Simulation summary

- isolated neutral Cl–Ca atom pair, most stable electronic state found: scalar-relativistic r2SCAN HOMO energy at 0.45 Å -1.70 eV, HOMO energy at 0.5 Å -2.15 eV, HOMO energy at 0.6 Å -4.09 eV, HOMO energy at 0.7 Å -5.27 eV, HOMO energy at 0.8 Å -3.62 eV, HOMO energy at 0.9 Å -3.18 eV
- isolated neutral As–La atom pair, most stable electronic state found: scalar-relativistic r2SCAN HOMO energy at 0.3 Å -3.66 eV, HOMO energy at 0.35 Å -2.76 eV, HOMO energy at 0.4 Å -4.64 eV, HOMO energy at 0.45 Å -3.68 eV, HOMO energy at 0.5 Å -3.71 eV, HOMO energy at 0.6 Å -4.11 eV
- isolated neutral P–Cl atom pair, most stable electronic state found: scalar-relativistic r2SCAN HOMO energy at 1 Å -3.29 eV, HOMO energy at 1.1 Å -3.43 eV, HOMO energy at 1.2 Å -3.66 eV, HOMO energy at 1.3 Å -3.93 eV, HOMO energy at 1.4 Å -4.23 eV, HOMO energy at 1.5 Å -4.54 eV
- isolated neutral He–Zn atom pair, most stable electronic state found: scalar-relativistic r2SCAN HOMO energy at 0.25 Å -4.21 eV, HOMO energy at 0.3 Å -4.17 eV, HOMO energy at 0.35 Å -4.13 eV, HOMO energy at 0.4 Å -4.09 eV, HOMO energy at 0.45 Å -4.02 eV, HOMO energy at 0.5 Å -3.93 eV
- isolated neutral As–Zr atom pair, most stable electronic state found: scalar-relativistic r2SCAN HOMO energy at 2.2 Å -4.51 eV
- isolated neutral Ga–Te atom pair, most stable electronic state found: scalar-relativistic r2SCAN HOMO energy at 0.3 Å -2.44 eV, HOMO energy at 0.35 Å -2.46 eV, HOMO energy at 0.45 Å -2.60 eV, HOMO energy at 0.5 Å -2.80 eV, HOMO energy at 0.6 Å -2.52 eV, HOMO energy at 0.7 Å -2.29 eV
- an isolated pair of neutral Al and Kr atoms, lowest electronic state found: scalar-relativistic r2SCAN HOMO energy at 1.8 Å -2.64 eV, HOMO energy at 2 Å -2.74 eV, HOMO energy at 2.2 Å -2.84 eV, HOMO energy at 2.4 Å -2.92 eV, HOMO energy at 2.6 Å -3.00 eV, HOMO energy at 2.8 Å -3.08 eV
- isolated neutral F–La atom pair, most stable electronic state found: scalar-relativistic r2SCAN HOMO energy at 1.2 Å -2.88 eV, HOMO energy at 1.3 Å -2.94 eV, HOMO energy at 1.4 Å -3.01 eV, HOMO energy at 1.5 Å -3.10 eV, HOMO energy at 1.6 Å -3.18 eV